DFT results

1. Y5Pb3 (P63/mcm): vdW-DF3-opt2 volume per atom 28.8 Å³/atom